[PBEsol+DMFT] Sc3Pd2Pt (P4/mmm): largest lasting moment of a d shell in the paramagnet = 0.015 μB, largest instantaneous moment of a d shell = 0.738 μB, mass enhancement of the quasiparticles = 1.005
[r2SCAN meta-GGA] PbAgSeF (P4/nmm): volume = 20.3 Å³ per atom
[vdW-DF2] PtZrSe3Te (P3m1) (remark: doubtful: the gap is so narrow that the bands may be crossed or inverted): calculated smallest direct gap = 0.453 eV
[HSE06 hybrid DFT] Cu5Ir (R32): calculated band gap = 0.00 eV